Computed values

compound; space group; system; method; result; measured
4H-silicon carbide; P6₃mc, #186; relaxed from P63mc polymorph 1; r2SCAN; "density 3.225 g/cm³; mean distance to the nearest neighbour 1.884 Å; lattice constant a 3.077 Å; lattice constant c 10.07 Å; shortest distance from Si to another atom 1.883 Å"; density 3.2 g/cm³ (4-layer polytype, ceramic, sintered, mixed 4H/6H, powder with 1.69 wt% O), a = 3.081, c = 10.085 Å (4H)
zinc tungstate; I4₁/a, #88; -; r2SCAN; "density 7.762 g/cm³; mean distance to the nearest neighbour 1.851 Å; lattice constant a 4.835 Å; lattice constant c 11.47 Å; mean distance from the W site to its 4 nearest neighbours 1.813 Å"; ZnWO4 (P2/c): density 7.8 g/cm³ (experimental density)
Ba2 Na3 Se2 Te2; I4/mmm, #139; -; r2SCAN; "density 4.262 g/cm³; mean distance to the nearest neighbour 3.010 Å; lattice constant a 5.769 Å; lattice constant c 17.72 Å; mean distance from the Na site to its 4 nearest neighbours 2.961 Å"; -
Pd3 Zr1; Pm-3m, #221; -; r2SCAN; "density 10.64 g/cm³; mean distance to the nearest neighbour 2.830 Å; lattice constant a 4.002 Å; mean distance from the Zr site to its 12 nearest neighbours 2.830 Å"; -
yttrium dicarbide; C2/c, #15; -; PBEsol; "density 4.605 g/cm³; mean distance to the nearest neighbour 1.657 Å; lattice constant a 6.216 Å; lattice constant b 4.060 Å; lattice constant c 6.673 Å; β of the conventional cell 104.7 °"; YC2 (I4/mmm): density 4.58 g/cm³ (X-ray density)
Te4 V3; R-3, #148; -; PBEsol; "density 6.826 g/cm³; mean distance to the nearest neighbour 2.628 Å; lattice constant a 9.858 Å; lattice constant c 11.50 Å; mean distance from the V site to its 9 nearest neighbours 2.702 Å"; -
lead sulfide; I4/mmm, #139; -; r²SCAN+rVV10; "density 7.558 g/cm³; mean distance to the nearest neighbour 2.970 Å; lattice constant a 4.201 Å; lattice constant c 5.959 Å; mean distance from the S site to its 3 nearest neighbours 2.970 Å"; PbS (galena, Fm-3m): density 7.58 g/cm³
Co1 Ge1 V1; F-43m, #216; -; PBEsol; "density 7.507 g/cm³; mean distance to the nearest neighbour 2.358 Å; lattice constant a 5.445 Å; shortest distance from Co to another atom 2.358 Å"; -